Calculated properties

the gas-phase dissociative electron attachment e⁻ + NiH(dmamp) → Ni(dmamp)⁻ + H (dmamp: 1-dimethylamino-2-methyl-2-propoxo) was studied in B2GP-PLYP-D3(BJ)//ωB97X-D3(BJ) (remark: not checked against measurements; a ground state's spin is unsure; an electronic state is unsure), where its minimum energy thermochemically required for the reaction at 0 K equals 2.88 eV.
Within HSE06 hybrid DFT, an O vacancy with added N near the interface of amorphous HfO2 on amorphous InGaZn4O7 (0.2 Å into the amorphous HfO2 from interface 1) (remark: one site in one model; the passivant doesn't stay bonded at the defect) is found to have a total spin magnetisation in charge state +5 of 0.00 μB, a shortest bond length of the N atom, to O, charge state +5 of 1.235 Å and an IAO charge of the N atom, charge state +5 of 0.33 e.
F on S's site in free-standing monolayer WS2 (2H) under 4% biaxial tension was studied in r2SCAN+rVV10, where its favored charge state with the Fermi energy at the gap centre equals 0.00 e.
Within r2SCAN+rVV10, Pd 2-mer on Si(111) with a complete CH3 termination of one CH3 on every top Si atom (lowest-energy structure found, unreacted with the surface) (remark: this method missed its lab check; may include a change of the surface itself; an atom lies within the surface; the lowest form lies wholly beneath the top layer; a much lower form may have been missed; rests on an intact structure that is metastable against reacting with the surface; a lower structure may have been missed; the heaped form may be barely stable, or a saddle; the flat form isn't level) is found to have an energy per atom to break the cluster up completely into isolated adatoms on the surface of 0.06 eV and an energy to remove one atom from the cluster as an isolated adatom of 0.11 eV.
Within HISS, an As vacancy near where Al2O3 meets the cation-terminated (001) face of In0.5Ga0.5As (distance into In0.5Ga0.5As from interface 1: 4.9 Å (upper cation-terminated (001) face of In0.5Ga0.5As, Al2O3 overlayer)) (remark: one site in one model; one charge is only metastable; the defect moves or rebonds away from this site; includes a wider rearrangement of the stack; the same calculation in HSE06 missed its lab check) is found to have a (-2/-3) charge transition level above the VBM of In0.5Ga0.5As of 1.26 eV.
the gas-phase protolysis of Si(CH3)3(N(CH3)2) by HBr to SiBr(CH3)3 + HN(CH3)2 was studied in r2SCAN-D4//ωB97X-D3(BJ), where its ΔH_rxn at 298 K equals -54.4 kJ/mol.
A vacancy on the boron sublattice adjacent to a silicon atom occupying a boron lattice site (V_B–Si_B) in BN (space group F-43m, #216) (lowest-energy structure taken separately for each charge) was studied in r2SCAN meta-GGA (remark: not checked against measurements), where its Ω_rel for q = -1 with EF at the valence-band maximum equals 8.2 Å^3, its relaxation volume ΔV_rel of the -1 charge state, Fermi energy at the conduction band edge equals 7.6 Å^3, its lowest (most negative or least positive) strain derivative of the formation energy among defect orientations, (001) biaxial tension, charge state -1, Fermi level at the valence band maximum equals -334 meV/%, its (dE_f/dε_∥)_max over orientations, (001) biaxial strain, tension positive, q = -1, EF = E_VBM equals -275 meV/%, its dE_f/dε for uniaxial stress ∥ [110] (ε > 0 in tension, q = -1, EF = E_VBM, min. over orientations) equals -193 meV/% and its max ∂E_form/∂ε for [110] uniaxial stress, tension positive, maximum taken over orientations, charge state q = -1, εF = VBM equals -84 meV/%.
The nearest metal to an H on metal at interstitial H (charge -1) in non-crystalline In2O3 was studied in r2SCAN ΔSCF (remark: not checked against measurements; a learned potential made the glass; without the cell's charged background, about 0.2 eV higher per unit of positive charge; some sites aren't minima in HSE06; some sites include a lasting rearrangement of the glass; most sites probably have a lower form), where its In 3d core-level shift (CLS) averaged over 28 In sites and referenced to the mean In binding energy in the defect-free film equals -0.14 eV, its lowest In 3d binding energy shift among 28 In sites with respect to the In average in the defect-free film equals -0.51 eV, its In 3d core-level shift (CLS) from the mean In 3d BE of the defect-free film, maximum across the 28 sites that are In equals 0.30 eV, its In 3d core-level binding energy shift relative to the In average in the defect-free film, averaged over the 8 sites bonded to 4 O and 1 H equals -0.09 eV, its In 3d core-level binding energy shift relative to the In average in the defect-free film, averaged over the 16 sites bonded to 5 O and 1 H equals -0.21 eV and its In 3d core-level binding energy shift relative to the In average in the defect-free film, averaged over the 3 sites bonded to 6 O and 1 H equals 0.04 eV.
SiClI2* dissociation into SiClI* + I* on ScSi(010) (Sc/Si termination, c < a < b setting) was studied in harmonic transition-state theory on r2SCAN+rVV10//rev-vdW-DF2 (remark: the same calculation in rev-vdW-DF2 missed its lab check on barriers; further bonds break past the saddle), where its 200 °C forward rate constant, log10(k/s⁻¹) equals 11.9, its 300 °C forward rate constant, log10(k/s⁻¹) equals 12.0, its 400 °C forward rate constant, log10(k/s⁻¹) equals 12.1 and its log10(k_rev/s⁻¹) at 300 °C, per site at unit coverages equals 1.8.
Mn on Ga's site next to interstitial N in wurtzite GaN (space group P63mc) (charge 0, spin 5/2, about C1 symmetry, nucleus: Ga with 4 N at 1.85 to 1.92 Å, 3.62 Å from the atom with the most spin) was studied in HSE06 hybrid DFT (remark: a state with opposed spins is lower; not HSE06's ground state; the isotropic part lacks core polarization), where its ⁶⁹Ga isotropic hyperfine coupling equals -22.1 MHz and its axial hyperfine coupling constant b of ⁶⁹Ga (with A∥ = a + 2b) equals -1.58 MHz.
An O atom (bonded to 4 Zn; 3.15 Å from the defect) at an O vacancy (charge 0; the missing O was bonded to 4 Zn; nearest metals Zn at 1.7 Å, Zn at 1.8 Å, Zn at 1.9 Å, Zn at 2.1 Å and Zn at 3.2 Å) in amorphous In-Zn-O with In:Zn = 1:5 was studied in LAK on r2SCAN geometries (remark: such values missed their lab check; a learned potential made the glass; it may ionize in a larger cell), where its NQCC C_Q for ¹⁷O equals -2.96 MHz.
Within PBEsol on r2SCAN geometries, the recoil ejection of HfF from the surface of amorphous HfO2 with 6.7 OH per nm², then with OH replaced by F at 6.7 per nm² (collective outward-normal kick to HfF including bridging ligands, 4 Hf-O, 2 Hf-F and 1 F-Hf surface bonds, Hf 3.49 Å below the highest atom, 1.19 nm² cell, 0 K) (remark: not checked against measurements; a learned potential made the glass) is found to have an E_removal (neutral HfF to infinite separation, unrelaxed) of 21.36 eV.
Within HSEsol, a vacancy of Si next to interstitial H in alpha-quartz SiO2 (space group P3221) (in its lowest form at each charge) (remark: the supercell may bias an open shell's anisotropy; depends on the cell's size; not checked against measurements) is found to have a lowest principal elastic dipole moment at charge 0 (positive sign: defect expands the lattice) of -22.1 eV, a median of the three elastic dipole tensor eigenvalues for the defect with charge 0 (positive when the crystal tends to expand) of 5.6 eV and a highest principal component of the elastic dipole tensor, P_max (charge state 0, positive for expansion of the host) of 12.4 eV.
An O atom (bonded to 1 In and 2 Ga at 1.84 to 2.14 Å) in amorphous mixed oxide of indium, gallium and zinc in the atomic proportions 1:3:6 (quenched structure 6, no defects) was studied in LAK on r2SCAN geometries (remark: such values missed their lab check; a learned potential made the glass), where its NQCC C_Q for ¹⁷O equals 4.84 MHz.
HfO2:(La,F) in the polar Pca2₁ phase, 12.5% cation-site La and 6.25% anion-site F (stress-free, Hf28La4O60F4 SQS supercell, one configuration) was studied in HSE06 hybrid DFT (remark: not checked against measurements), where its unit-cell parameter a equals 5.322 Å, its lattice constant b equals 5.114 Å and its c-axis length equals 5.169 Å.
Within rev-vdW-DF2, TaCl adsorbed on Al-terminated Al3Ta(110) precovered with 8.6 C per nm² (1.4 nm² cell) (remark: the surface itself rearranges; the layer has a lower arrangement that the search missed; may include a further rebuilding of the surface) is found to have a minimum adsorbate–surface Ta–Al distance of 2.66 Å, a d_min(Ta_ads-Ta_surf) of 3.63 Å and an intramolecular Ta–Cl bond length of the adsorbed species of 2.33 Å.
The etch step (*C)2(*CH)CH + HCl(g) → (*C)(*CH)CHCl + *CH (HCl breaking the C-C back bond) on diamond(100)-(2×1), with one H on each dimer atom (1.01 nm² cell) was studied in transition-state theory on HSE06-D3(BJ)//r2SCAN+rVV10 with a CCSD(T) cluster correction (remark: r2SCAN+rVV10 missed its lab check on barriers), where its log₁₀[r(1 Torr, 25 °C)/s⁻¹] for reaction from the gas phase (r per free site) equals -69.8, its log₁₀[r(1 Torr, 250 °C)/s⁻¹] for reaction from the gas phase (r per free site) equals -38.7, its log₁₀[r(1 Torr, 600 °C)/s⁻¹] for reaction from the gas phase (r per free site) equals -22.2 and its common logarithm of the rate coefficient in s⁻¹ for crossing the barrier from the adsorbed state at 25 °C equals -63.5.
An O atom (bonded to 3 Ga at 1.81 to 1.86 Å) in non-crystalline Ga2O3 (quenched structure 7, no defects) was studied in r2SCAN with semicore states (remark: such values missed their lab check; a learned potential made the glass), where its NQCC C_Q for ¹⁷O equals 5.37 MHz.
Within ωB97X-D3(BJ), gaseous Mn(CF3)(CO)5⁺ (doublet, cation of: pentacarbonyl(trifluoromethyl)manganese) is found to have a vibrational zero-point energy of 1.504 eV.
Within HSE06 hybrid DFT, an O vacancy decorated with NH near the interface of amorphous HfO2 on amorphous In2O3 (2.0 Å into the a-HfO2 from interface 1) (remark: one site in one model; a metastable level; the passivant doesn't stay bonded at the defect; a nearby site is lower; a lower state of another sort isn't counted; includes a wider rearrangement of the stack; this method missed its lab check) is found to have an E(+5/+4) − EV, with EV of amorphous In2O3 of 0.95 eV.
Within r2SCAN meta-GGA, an O atom (bonded to 2 In, 1 Ga and 1 Zn; 3.33 Å from the defect) at an O vacancy holding one H (charge -1; as H on metal; the missing O was bonded to 1 In and 2 Ga; nearest metals In at 1.8 Å, Ga at 1.8 Å, Ga at 2.4 Å, Zn at 2.8 Å and In at 2.9 Å) in amorphous mixed oxide of indium, gallium and zinc in the atomic proportions 2:3:1 (remark: not checked against measurements; a learned potential made the glass; metals trap two of the electrons, and in HSE06 such forms are almost never as stable as charge +1; without the cell's charged background, about 0.2 eV higher per unit of positive charge; with the core hole its sign may differ) is found to have an O 1s binding energy shift in the initial-state approximation, relative to the O mean in the pristine film of 0.27 eV and an O 1s binding energy shift in the initial-state approximation, relative to the same atom without the defect of 0.00 eV.
Co/Cu(110) (single adatom) was studied in RPBE (remark: the same calculation in r2SCAN+rVV10 missed its lab check on barriers; the adatom is metastable, as it's lower once it enters or rearranges the surface), where its exchange diffusion barrier with a surface atom equals 0.300 eV.
the surface reaction CH3CH(CH3)NC(CH3)N* → CH3CH(CH3)NCCH3* + N* over θ-CuAl2(101) (Al/Cu termination) was studied in rev-vdW-DF2 (remark: this method missed its lab check; the surface itself rearranges), where its ETS − EIS, with the adsorbed reactant as initial state equals 1.06 eV.
Within r2SCAN meta-GGA, Si on Hf's site near the interface of monoclinic HfO2(001) on amorphous SiO2 (5.8 Å into the monoclinic HfO2 from interface 1, at a site bonded to 7 O, Fermi level at the VBM of monoclinic HfO2, against Si and hcp Hf) (remark: one site in one model; includes a wider rearrangement of the stack; not checked against measurements) is found to have a formation energy (q = +2) of 4.06 eV.
Within LAK on r2SCAN geometries, a hydroxyl's O at interstitial H (charge +1) in amorphous In-Ga-Zn oxide (In:Ga:Zn = 1:3:2) (remark: such values missed their lab check; a learned potential made the glass; some sites include a lasting rearrangement of the glass) is found to have a mean magnitude of the ¹⁷O quadrupolar coupling constant C_Q over 35 sites of 5.88 MHz, a 35-site minimum of the magnitude of C_Q = eQV_zz/h for O-17 of 3.07 MHz, a highest absolute value of C_Q(¹⁷O) across 35 sites of 8.39 MHz, a standard deviation (1σ) of the magnitude of the ¹⁷O quadrupolar coupling constant C_Q over 35 sites of 1.14 MHz, an average of abs(C_Q) for oxygen-17 over the 3 sites where it is bound to 2 Ga of 6.59 MHz and an absolute value of C_Q(¹⁷O), averaged over the 5 sites with 1 Ga + 1 Zn coordination of 6.50 MHz.
Within rev-vdW-DF2//r2SCAN+rVV10, the etch step F2(g) → F (on a further Ge and a further Ge) + F (on the site's own Ge), with the surface's Ge-Ge parted (the first reaction of F2 near the Ge-Ge back bond of (*Ge)GeF3; once the site has reacted with 2 F2) on Ge(100)(2×1) with two F atoms per dimer (one on each Ge) (in-plane cell area of 1.28 nm²) (remark: not checked against measurements) is found to have an initial-state adsorption energy Ead (negative for binding) of -0.17 eV and a product energy relative to the separated reactants of -4.78 eV.
Within ωB97X-D3(BJ), the reactant complex of the gas-phase abstraction Ti(N(CH3)2)2Cl2 + OH → Ti(CH3NCH2)(N(CH3)2)Cl2 + H2O (doublet) is found to have an entropy relative to the separated reactants at 298 K and 1 bar of -140.2 J/(mol K), a length of the additional Ti-O bond between the two reactants of 1.82 Å, a Ti-O MBO (additional reactant–reactant bond) of 1.15, an overall charge on the first reactant's atoms by Hirshfeld (stockholder) partitioning of 0.17 e and a fragment spin population of reactant 1 of 0.99.
Within LC-ωPBE-D3(BJ)/SMD//B3LYP-D4, the aqueous cleavage of the Si-N bond of Si(NHSiH3)3-NH2 (a cluster model of silicon nitride) by H2SO4 (3 further explicit waters, etchant at 1 mol/L, its parts already together, an alternative to the lowest path found, associative path) (remark: this method missed its lab check; rough, as a constrained structure stands in for a saddle; ωB97M-V's Si-N barriers are far below those from measured etch rates) is found to have a largest free energy barrier at 25 °C measured from the reactants or any preceding minimum of 74.4 kJ/mol.
Within harmonic transition-state theory on r2SCAN+rVV10//rev-vdW-DF2, the reaction Ir(EtCp)(chd)* → Ir(cyclo[C(CHCH3)CHCHCHCH])(chd)* + H* on Ir(211) precovered with 7.7 CO per nm² (1.82 nm² cell, chd: 1,3-cyclohexadiene) (remark: the same calculation in rev-vdW-DF2 missed its lab check on clean surfaces' barriers; an adsorbate's ring lies on the surface, and has nearly left its metal; the barrier may be far too high, as the path may not begin at the reactant's lowest pose; may be too fast, as any rise to the separated fragments isn't counted) is found to have a 200 °C forward rate constant, log10(k/s⁻¹) of -0.1, a 300 °C forward rate constant, log10(k/s⁻¹) of 2.1 and a 400 °C forward rate constant, log10(k/s⁻¹) of 3.6.
The 17 O atoms (those within 4 Å of the defect) at an O vacancy holding two H (charge 0; as two H on metals; the missing O was bonded to 1 In and 3 Zn; nearest metals Zn at 1.8 Å, In at 1.9 Å, Zn at 2.0 Å, Zn at 3.2 Å and Zn at 3.2 Å) in low-density amorphous InGaZnO4 (4.75 g/cm³) was studied in r2SCAN meta-GGA (remark: not checked against measurements; a learned potential made the glass; includes a lasting rearrangement of the glass), where its average O 1s XPS binding-energy shift (initial-state approximation, referenced to the same atoms without the defect) equals 0.11 eV.
Migration of the fluorine interstitial in Ta2C (space group P-3m1, #164) (along the fastest axis, which lies in the (001) plane, F2 pressure of 1 bar, dilute-solution approximation, ignoring compound phases) was studied in PBEsol + harmonic transition-state theory on rescaled r2SCAN geometries and vibrations (remark: not checked against measurements; one saddle of the network is mostly a move of host atoms, with an assumed prefactor; beyond the dilute limit, so only a formal value), where its base-10 logarithm of the permeability in atoms per meter per second at 100 °C equals 5.8, its base-10 logarithm of the permeability in atoms per meter per second at 400 °C equals 11.1 and its base-10 logarithm of the permeability in atoms per meter per second at 800 °C equals 13.6.
NF3 adsorbed on the hydroxylated (0001) surface of wurtzite ZnO with 5.6 bridging OH per nm² (molecularly adsorbed at 0.92 per nm²) was studied in ωB97M-V//r2SCAN+rVV10 (remark: not checked against measurements; the slab has an unscreened polarization field; at best metastable, as a reacted form is lower in r2SCAN+rVV10), where its adsorption energy E_ads (negative = exothermic) equals -0.28 eV.